DFT results

Ag2Zr(PO4)2 (space group P-3) by the Bethe-Salpeter equation for an X-ray absorption spectrum (on r²SCAN's bands) (remark: at one of O's 2 sites) => σ_abs at the first O K-edge XAS peak (BSE) 0.98 Mb
C2O2F6 (space group C2) by the Bethe-Salpeter equation for an X-ray absorption spectrum (on r²SCAN's bands) => σ_abs at the first O K-edge XAS peak (BSE) 6.06 Mb
SbNOF6 (space group P21) by the Bethe-Salpeter equation for an X-ray absorption spectrum (on r²SCAN's bands) => σ_abs at the first O K-edge XAS peak (BSE) 9.64 Mb
tungsten oxytetrafluoride (space group I4) by the Bethe-Salpeter equation for an X-ray absorption spectrum (on r²SCAN's bands) => σ_abs at the first O K-edge XAS peak (BSE) 4.53 Mb
CuNOF4 (space group I4cm) by the Bethe-Salpeter equation for an X-ray absorption spectrum (on r²SCAN's bands) => σ_abs at the first O K-edge XAS peak (BSE) 9.94 Mb
WO3 (space group P4/nmm) by the Bethe-Salpeter equation for an X-ray absorption spectrum (on r²SCAN's bands) (remark: at one of O's 2 sites) => σ_abs at the first O K-edge XAS peak (BSE) 1.65 Mb
cubic ruthenium tetroxide by the Bethe-Salpeter equation for an X-ray absorption spectrum (on r²SCAN's bands) (remark: at one of O's 2 sites) => σ_abs at the first O K-edge XAS peak (BSE) 3.95 Mb
Ca2Hf2OF12 (space group Cm), element: O by the Bethe-Salpeter equation for an X-ray absorption spectrum (on r²SCAN's bands) => σ_abs at the first O K-edge XAS peak (BSE) 7.75 Mb
MgAlNOF6 (space group Ima2) by the Bethe-Salpeter equation for an X-ray absorption spectrum (on r²SCAN's bands) => σ_abs at the first O K-edge XAS peak (BSE) 8.91 Mb
MgAl3NOF12 (space group Pmm2) by the Bethe-Salpeter equation for an X-ray absorption spectrum (on r²SCAN's bands) => σ_abs at the first O K-edge XAS peak (BSE) 9.35 Mb
SiOF6 (space group Cm) by the Bethe-Salpeter equation for an X-ray absorption spectrum (on r²SCAN's bands) => σ_abs at the first O K-edge XAS peak (BSE) 10.13 Mb
(NO)(PF6) (space group P21) by the Bethe-Salpeter equation for an X-ray absorption spectrum (on r²SCAN's bands) => σ_abs at the first O K-edge XAS peak (BSE) 10.08 Mb